* silicon-I, substitutional In dopant paired with a Ni interstitial defect, charge 0, spin 1/2, about Cs symmetry, nucleus: Ni with 5 Si at 2.27 to 2.37 Å and 1 In at 2.53 Å, part of the defect and with the most spin: PBEsol on HSE06 geometries (remark: transition-metal guests' couplings missed their lab check; much of the isotropic part may be the PAW potential's error; the orbital term is left out, and may be large) Fermi contact term for ⁶¹Ni 21.2 MHz